{"formula": "XeF2 adsorbed on hydroxylated hexagonal La2O3(0001) with 10.0 OH per nm²", "case": "coverage 0.83 per nm², intact", "xc": "rev-vdW-DF2//r²SCAN+rVV10", "remark": "not checked against measurements; one of several forms of this termination; the surface is metastable, as it has a lower form; at best metastable, as a reacted form is lower in r2SCAN+rVV10", "adsorption energy, negative when adsorption is favourable [eV]": -0.36}